Calculated properties

Calculations on a Mo atom (in C12H31MoN4; bonded to 4 N, and to O of the surface) of reacted Mo(NtBu)2(NMe2)2 (turned into C12H31MoN4 (with H from the slab, on O)) on amorphous SiO2 with 4.1 OH per nm² (coverage 0.34 per nm²) with r2SCAN+rVV10 (remark: one small patch, and a learned potential made the glass; the surface is metastable, as it has a lower form; other products may be lower) yield a Mo-N bond length (min) of 1.74 Å, a max. Mo-N bond distance of 2.35 Å, a distance from adsorbate Mo to the bonded surface O atom of 2.08 Å and a height z (z = 0 at the top heavy atom of the adsorbate-free surface) of 1.2 Å. Calculations on a Mo atom (in C10H24MoN3; bonded to 3 N, and to N of the surface) of the adsorbed product of the step N-H* + Mo(NtBu)2(NMe2)2 → N-Mo(NtBu)2(NMe2)* + HNMe2 on β-Si3N4(0001) surface with 6.0 NH2 and 6.0 NH groups per nm² (θ = 0.67 nm⁻²) with r2SCAN+rVV10 (remark: the product may have lower forms) yield a Mo-N bond length (min) of 1.75 Å, a max. Mo-N bond distance of 1.97 Å, a distance from adsorbate Mo to the bonded surface N atom of 1.97 Å and a height z (z = 0 at the top heavy atom of the adsorbate-free surface) of 1.9 Å.